{"compound": "Ba2Ge2Te5", "space_group": "Pna21", "system": "(010) surface, ending in Te over GeTe, Te and Te, from the bulk band edges", "method": "r2SCAN+rVV10", "conduction band minimum below the vacuum level [eV]": 4.4}
{"compound": "monoclinic ZrAc₂Cs₂Se₆", "space_group": "C2/m, No. 12", "system": "Mg_Ac defect", "method": "HSE06 hybrid DFT", "transition level (3+/+) above Ev [eV]": 0.44, "transition level (3+/+) below Ec [eV]": 2.24, "transition level (+/−) above Ev [eV]": 0.98, "transition level (+/−) below Ec [eV]": 1.70}
{"compound": "alpha-C2SH (Ca₂SiO₅H₂)", "system": "(100) surface plane, terminated by H over O, O (out of SiO), Si (out of SiO), Ca, O, OH and O, from the bulk band edges", "method": "r2SCAN meta-GGA", "conduction band minimum below the vacuum level [eV]": 0.8}
{"compound": "cubic sodium thioarsenite", "space_group": "P2₁3, No. 198", "system": "Naᵢ defect", "method": "HSE06 hybrid DFT", "remark": "further charges may be stable", "donor level (+/0) above Ev [eV]": 2.30, "donor level (+/0) below Ec [eV]": 1.13}
{"compound": "hafnon (hafnium orthosilicate)", "system": "P_Si–P_Si", "method": "r2SCAN meta-GGA", "remark": "some electrons of P_Si–P_Si(-6) may be the host's own; P_Si–P_Si(-6) may not be converged; the host may rearrange around P_Si–P_Si(-6); some electrons of P_Si(-3) may be the host's own", "binding energy Eb (energy released on pairing) for P_Si³⁻ + P_Si³⁻ ⇌ (P_Si–P_Si)⁶⁻ [eV]": -0.79}
{"compound": "orthorhombic Sr₃As₄", "space_group": "Fdd2, No. 43", "system": "(010) surface plane, terminated by SrAs over SrAs₂", "method": "r2SCAN+rVV10", "theoretical electronic band gap of the surface [eV]": 0.83}
{"compound": "tetragonal HfCu₄Te₄", "space_group": "I-42m, No. 121", "system": "(112) surface plane, terminated by Hf over Te, from the bulk band edges", "method": "HSE06 hybrid DFT", "conduction band minimum below the vacuum level [eV]": 2.2}
{"compound": "tetragonal Bi₂MnCa", "space_group": "P4/nmm, No. 129", "system": "isolated Nb solute atom", "method": "r2SCAN+rVV10", "remark": "it replaces Mn", "dissolution enthalpy under solute-saturated conditions [eV]": 1.00, "solute-induced volume change [Å³ per solute atom]": -2.9, "μ_solute [μB]": 1.5}
{"compound": "triclinic C₁₉H₁₃BrO₃S", "space_group": "P-1, No. 2", "method": "r2SCAN+rVV10", "atomic volume [A^3/atom]": 10}
{"compound": "BaSnSb2", "space_group": "I4/mcm", "system": "(101) surface, ending in Sb over BaSn", "method": "r2SCAN+rVV10", "mean of the two principal surface stresses (tension positive) [N/m]": 0.4}
{"compound": "hexagonal molybdenum mononitride", "space_group": "P6₃/mmc, No. 194", "system": "isolated Ni solute atom", "method": "r2SCAN meta-GGA", "remark": "it replaces Mo", "dissolution enthalpy under solute-saturated conditions [eV]": 1.30, "solute-induced volume change [Å³ per solute atom]": -2.0}
{"compound": "tetragonal Ru₂YSi₂", "space_group": "I4/mmm, No. 139", "system": "(101) surface plane, terminated by Si over Ru", "method": "r2SCAN meta-GGA", "shift of the outer Si atoms toward the vacuum, relative to the slab midplane [angstrom]": -0.04}